DFT results

Calculations on ScGaN2 (space group Pna21) with r2SCAN meta-GGA yield a shallow-donor binding energy in the hydrogenic effective-mass approximation of 153.0 meV, an orbit radius of a donor electron in the hydrogenic model of 3.8 Å and an ε_static (point-charge screening) of 12.2.